DFT results

- triclinic bismuth tantalate, along: 1 0 0: DFT-r2SCAN ideal tensile strength (ITS) 11.1 GPa, ε at σ_max in tension 24 %